According to PBEsol+SOC, the (111) face of I6Rb2Ru [Fm-3m, cubic] (6.4 Å thick film) has a workfunction of 5.23 eV.

According to AM05, the (11-20) surface of Sn3P4 [R-3m] (6.1 Å film) has a workfunction of 4.26 eV.

According to DFT-HSE06, the (311) surface of Ta [Im-3m] (3.5 Å film) has a workfunction of 4.02 eV. As measured, Ta (bcc, Im-3m) has a work function of 4.1 eV (average apparent electron work function).

According to DFT-HSE06, the (001) surface of PtCu2 [I41/amd] (11.1 Å film) has a workfunction of 5.27 eV.